DFT results

SnHf2SiO8 [Immm], neutral Sn-on-Hf antisite, 36-atom cell, from the pure elements | MACE-MPA-0 (machine-learned potential) | E_f 5.65 eV
orthorhombic WTi3O8 [Cmmm], neutral vacancy on the O sublattice (V_O) (site 2 of 3), 24-atom supercell | PBE | average outward breathing displacement of the defect's nearest neighbours 0.204 Å | largest host-atom relaxation distance 0.224 Å